Simulation summary

formula; symmetry; case; functional; remark; E_em for hole capture at q = +2 (vertical, if radiative) [eV]; vertical photoionization energy for hole emission from charge state +3 [eV]
monoclinic HfO2; P2_1/c; Mo interstitial, net spin 1 μB at charge +3 and 2 μB at charge +2, in a metastable form at charge +3; DFT (r2SCAN); "the host also self-traps holes; such energies were too low in their lab check"; 0.98; 2.76